Q: What does r2SCAN give for Rh3Zr2Hf [No. 71]?
A: The elastic constant (C44) is 85.6 GPa, the elastic constant (C55) is 42.6 GPa and the elastic constant (C66) is 82.2 GPa.